Crystal, Symmetry, Case, Theory, Result
wurtzite gallium(III) nitride, "P6₃mc, #186", Ca–H complex (Ca_Ga–Hᵢ), DFT-HSE06, (1+/0) level relative to the valence band maximum 0.04 eV; (1+/0) level's depth below the conduction band minimum 3.16 eV
Hf3ZrO8, P1, "F on O's site, site 1a at 0.34 0.64 0.6", r2SCAN with HSE06 band edges, unpaired electron number in the q = +1 state 0.00; unpaired electron number in the q = 0 state 1; unpaired electron number in the q = -1 state 0.00